Computed values

A Ta_Hf center (site 1 of 2) in Hf2MoSiC4 (space group P3m1) (1 out of 8) was studied in DFT-PBE (remark: doubtful: it includes the strain energy of another functional's geometry), where its substitution energy equals 0.4 eV.

Ag substituting for Cd in chalcopyrite CdSiAs2 (space group I-42d) (1 in 8) was studied in DFT (LDA) (remark: doubtful: it includes the strain energy of another functional's geometry), where its substitution energy equals 1.0 eV.

A Cl_S center (next to 1 Nb and 2 Ta) in a sheet of ordered Ta0.75Nb0.25S2 (1 out of 24) was studied in PET-OMAD-S (machine-learned potential), where its substitution energy equals -0.7 eV.

Within PET-OMAD-S (machine-learned potential), Mg substituting for Ti (site 2 of 3) in ZrTi3Si4 (space group Pm) (1 in 12) is found to have a substitution energy of 2.2 eV.

A Ga_In center in ordered In0.5Al0.5As0.5Sb0.5 (space group R3m) (1 out of 7) was studied in r2SCAN+rVV10 (remark: doubtful: it includes the strain energy of another functional's geometry), where its substitution energy equals 0.1 eV.

Within DFT-PBEsol, Ge substituting for N in willemite-II Si3N4 (space group I-43d) (1 in 16) is found to have a substitution energy of 6.9 eV.

Within rev-vdW-DF2, a Ga_Sn center in HfSnS2Se2 (space group P3m1) (1 out of 4) is found to have a substitution energy of 0.3 eV.

A Mo_Nb center (next to 6 N) in TaNb2CN2 (space group P3m1) (1 out of 8) was studied in DFT-PBEsol, where its substitution energy equals 0.9 eV.

Within DFT-PBE, a Ti_Sc center in YScInN3 (space group I4mm) (1 out of 5) is found to have a substitution energy of 1.0 eV.

A S_N center (next to 1 Si) in zinc silicon nitride (ZnSiN2) (space group R3m) (1 out of 14) was studied in DFT-PBE (remark: doubtful), where its substitution energy equals 2.0 eV.

A Ga_Sn center in InSnO3Br (space group Pmmm) (1 out of 4) was studied in PET-MAD-S 1.6 (machine-learned potential), where its substitution energy equals 1.9 eV.

Within r2SCAN+D3(BJ), a Bi_S center (next to 1 Nb and 2 W) in a sheet of NbW2S6 (1 out of 30) (remark: doubtful: it includes the strain energy of another functional's geometry) is found to have a substitution energy of 2.6 eV.

Al substituting for Co in Co (space group Fm-3m) (1 in 27) was studied in DFT-PBEsol, where its substitution energy equals -1.0 eV.

A S_N center (next to 3 Si) in ordered Sn1.5Si1.5N4 (space group P-6) (1 out of 16) was studied in DFT (r2SCAN), where its substitution energy equals 3.4 eV.

Within DFT-PBE, an In_Sn center in SnSi5 (space group P2/m) (1 out of 4) is found to have a substitution energy of 0.5 eV.

Within DFT-PBEsol, a Cu_Ru center in RuNiAl4 (space group R-3m) (1 out of 4) is found to have a substitution energy of 0.2 eV.

Mo substituting for Ti in C54 TiSi2 (space group Fddd) (1 in 12) was studied in DFT (r2SCAN) (remark: doubtful: it includes the strain energy of another functional's geometry), where its substitution energy equals 0.2 eV.

Ge substituting for Sb in MgAgSb (space group F-43m) (1 in 8) was studied in DFT (LDA) (remark: doubtful), where its substitution energy equals 0.4 eV.

A Zr_Ti center in TiVSi4 (space group C2) (1 out of 6) was studied in DFT (r2SCAN), where its substitution energy equals 0.2 eV.

Within DFT-PBE, Zn substituting for Ga in InGaAl2N4 (space group P-42m) (under +1% of biaxial strain in the (001) plane, 1 in 4) (remark: doubtful: it includes the strain energy of another functional's geometry) is found to have a substitution energy of 2.3 eV.

Within DFT-PBEsol, an O_N center in TaMoCN (space group P-6m2) (1 out of 8) is found to have a substitution energy of -1.3 eV.

Within r2SCAN+D3(BJ), a Sb_Cd center (site 2 of 5) in MgCd5Se5Te (space group Cm) (1 out of 15) (remark: doubtful: it includes the strain energy of another functional's geometry) is found to have a substitution energy of 2.9 eV.

Within MACE-MPA-0 (machine-learned potential), a P_O center in aluminium oxide (Al2O3) (space group R-3) (1 out of 24) is found to have a substitution energy of 9.1 eV.

A Bi_Ge center in GeSi4C (space group P3m1) (biaxially strained by -2% in the ordered crystal's own (0001) plane, 1 out of 4) was studied in DFT-PBE (remark: doubtful: it includes the strain energy of another functional's geometry), where its substitution energy equals 2.3 eV.